| formula | case | theory | remark | result |
|---|---|---|---|---|
| shorted thin-film capacitor of wurtzite-structured Al0.67Sc0.33N(0001) with Ti-terminated TiN(111) as top and bottom electrodes | ferroelectric: 12 cation layers, single domain, ordering: zigzag minority-cation chains, electrodes: rock-salt TiN strained to the ferroelectric, interfaces: abrupt | TASK on r²SCAN+rVV10 geometries | not checked against measurements; the electrode is strained by up to 5.6% | electric field across the film thickness (negative when opposing the polarisation) 4.3 MV/cm |
| splitting of CHC(C)O* into co-products CCO* and CH* on the (211) face of iridium | - | r²SCAN+rVV10//rev-vdW-DF2 | the same calculation in rev-vdW-DF2 missed its lab check | activation energy from the adsorbed reactant 0.97 eV |